First-principles data

DFT-r2SCAN run on MgVF6 (space group Fm-3m) finished: net magnetic moment μ = 0.12 μB/atom
DFT-r2SCAN run on Cd2Sn2SiO8 (space group C2/m), at 7.5 GPa finished: V/N = 12.0 Å^3/atom
DFT-HSE06 run on Al4InN2As3 (space group I-4m2, No. 119) finished: θD from the mean sound velocity = 412.7 K
vdW-DF3-opt2 run on C28H16N2 (space group C2/c, No. 15), pressure: 3 GPa finished: calculated direct band gap = 1.410 eV
DFT-PBEsol run on Ru7Rh (space group Fm-3m, No. 225) finished: ΔEf = 0.09 eV per atom
r²SCANh run on open-framework Si (Si24) (space group Cmcm), +1.6% uniaxial strain along [001] finished: calculated electronic band gap = 1.15 eV [expt.: unstrained Si (Si24, orthorhombic, Cmcm): band gap 1.3 eV (direct, approximate value)]
DFT-HSE06 run on ordered InP0.5As0.5 (space group Pm, No. 6), (100) in-plane biaxial strain of +1.5%, no out-of-plane cell relaxation finished: calculated electronic band gap = 0.68 eV
DFT-HSE06 run on ordered Nb2MoSi1.5Ge0.5 (space group Imma, No. 74) finished: calculated electronic band gap = 0.00 eV
BEEF-vdW run on Mg2Ga2S5 (space group P-3m1), +2% biaxial strain in the (0001) plane, other dimensions held finished: energy difference ΔE with respect to the unstrained lattice = 6.716 meV/atom, mean in-plane stress σ∥ (positive = tensile) = 2.590 GPa
DFT-HSE06 run on Mn2Pd4InBi (space group R-3m) finished: DOS within ~0.2 eV of EF = 0.286 states/eV per atom, spin polarization ratio near the Fermi energy = -8.65 %, largest local magnetic moment (spin contribution) = 4.526 Bohr magnetons
DFT-r2SCAN run on Bi3CuAuCo (space group P-3m1, No. 164) finished: DOS within ~0.4 eV of EF = 0.602 states/eV per atom
HSE06+D3(BJ) run on ordered Ga0.875Al0.125Se (space group P3m1, No. 156) finished: CBM effective mass = 0.43 m₀